DFT results

| Crystal | Symmetry | Case | Functional | Remark | Result |
|---|---|---|---|---|---|
| InAlCu₂O₄ | P3m1, #156 | superlattice, 2/2 stacking | LDA | doubtful: it includes the strain energy of another functional's geometry | heat of formation -1.42 eV/atom |
| Ga₂Al₂SbAs₃ | P3m1, #156 | superlattice, 4/4 stacking | GFN1-xTB (tight binding) | - | volume 23.9 A^3/atom |
| Ag₂ScLaO₄ | P2/c, #13 | superlattice, 2/2 stacking | r2SCAN | - | average bond length from La to its 6 closest atoms 2.414 Å; average bond length from Sc to its 6 closest atoms 2.150 Å |
| B3 aluminium phosphide | - | - | GLLB-SC | - | reciprocal of the direction-averaged inverse hole effective mass 0.390 m₀ |
| AlMnIn₂O₆ | P6̄m2, #187 | superlattice, 1/1 stacking | PBEsol | - | heat of formation -1.97 eV/atom |
| NbTaN₂ | P3̄m1, #164 | - | PBE+SOC | - | DOS within ~0.4 eV of E_F 0.188 states/eV per atom |
| Zn₂MgCdSe₄ | P3m1, #156 | - | PET-OMat-S+D3(BJ) (machine-learned potential) | - | heat of formation -0.75 eV/atom |
| indium sulphide | - | nanosheet, double layer, interlayer rotation 180°, S–S eclipsed across the interface | PBE+D3 | - | electron affinity 5.83 eV |